Computed values

An O atom (bonded to 3 Ga; 3.36 Å from the defect) at an O vacancy (charge +2; the missing O was bonded to 2 Ga and 1 Zn; nearest metals Zn at 1.9 Å, Ga at 1.9 Å, Ga at 3.0 Å, Zn at 3.3 Å and Ga at 3.5 Å) in amorphous gallium zinc oxide with an atomic Ga:Zn ratio of 2:1 was studied in HSE06 on r²SCAN geometries (remark: such values missed their lab check; a learned potential made the glass), where its quadrupole coupling C_Q of ¹⁷O equals 5.13 MHz. Within DFT (r2SCAN), an O atom (bonded to 4 In and 1 Ga; 3.23 Å from the defect) at an O vacancy holding one H (charge -1; as H on metal; the missing O was bonded to 1 In and 2 Ga; nearest metals Ga at 1.6 Å, Ga at 1.6 Å, In at 2.3 Å, In at 3.4 Å and Ga at 3.6 Å) in amorphous indium gallium oxide with an atomic In:Ga ratio of 1:1 (remark: such values missed their lab check; a learned potential made the glass; metals trap two of the electrons, and in HSE06 such forms are almost never as stable as charge +1; the sign means little, as η is near 1) is found to have a quadrupole coupling C_Q of ¹⁷O of 1.96 MHz and a field-gradient asymmetry η of 0.94. the reaction Zr(CH3)I3* + H* → ZrI3* + CH4* on Al-terminated D023-ZrAl3(110) was studied in optB88-vdW//rev-vdW-DF2 (remark: the same calculation in rev-vdW-DF2 missed its lab check), where its activation barrier from the separately adsorbed reactants equals 0.91 eV. An O atom (bonded to 2 Ga and 1 Zn at 1.84 to 1.97 Å) in amorphous gallium zinc oxide with an atomic Ga:Zn ratio of 5:1 (quenched, defect-free, sample ID 4) was studied in HSE06 on r²SCAN geometries (remark: such values missed their lab check; a learned potential made the glass), where its quadrupole coupling C_Q of ¹⁷O equals 5.81 MHz.